DFT results

Task: estimate the r2SCAN result for LaPtPO (space group P4/nmm).
Answer: La 5d PDOS at E_F (states/eV/La atom) 0.15, La 4f PDOS at E_F (states/eV/La atom) 0.055, Pt 5d PDOS at E_F (states/eV/Pt atom) 0.40, P 3p PDOS at E_F (states/eV/P atom) 0.50 and O 2p PDOS at E_F (states/eV/O atom) 0.033

Q: What does r2SCAN give for intermetallic La₄Pt₃Cu (space group Pmm2)?
A: The La 5d PDOS at E_F (states/eV/La atom) is 1.05, the La 4f PDOS at E_F (states/eV/La atom) is 0.10, the Pt 5d PDOS at E_F (states/eV/Pt atom) is 0.12 and the Cu 3d PDOS at E_F (states/eV/Cu atom) is 0.074.

Task: estimate the r2SCAN result for intermetallic V₂Ni₅Pt₅ (space group C2/m).
Answer: V 3d PDOS at E_F (states/eV/V atom) 1.18, Ni 3d PDOS at E_F (states/eV/Ni atom) 1.05 and Pt 5d PDOS at E_F (states/eV/Pt atom) 0.46

Q: What does r2SCAN give for YbThGe₂O₇ (space group C2)?
A: The O 2p PDOS at E_F (states/eV/O atom) is 0.003.

Task: estimate the r2SCAN result for Ti9NbZn2 (space group P4/mmm).
Answer: Ti 3d PDOS at E_F (states/eV/Ti atom) 1.20, Nb 4d PDOS at E_F (states/eV/Nb atom) 0.62 and Zn 3d PDOS at E_F (states/eV/Zn atom) 0.022

Task: estimate the r2SCAN result for CaHf2N3 (space group P63/mmc).
Answer: Ca 3d PDOS at E_F (states/eV/Ca atom) 0.13, Hf 5d PDOS at E_F (states/eV/Hf atom) 0.35 and N 2p PDOS at E_F (states/eV/N atom) 0.075

Q: What does r2SCAN give for the magnesium palladium boride MgPd₃B (space group C2)?
A: The Pd 4d PDOS at E_F (states/eV/Pd atom) is 0.14 and the B 2p PDOS at E_F (states/eV/B atom) is 0.30.

Q: What does r2SCAN give for intermetallic SrZn₄Ga₃ (space group P4/mmm)?
A: The Sr 4d PDOS at E_F (states/eV/Sr atom) is 0.40, the Zn 3d PDOS at E_F (states/eV/Zn atom) is 0.013, the Ga 4s PDOS at E_F (states/eV/Ga atom) is 0.035 and the Ga 4p PDOS at E_F (states/eV/Ga atom) is 0.50.